Computed values

FeNb6O4 (P4/mmm) by DFT-PBEsol → modulus of rigidity 103 GPa, Young's modulus of elasticity 267 GPa
SiP2O7 (C2) by DFT (r2SCAN) → incompressibility 172 GPa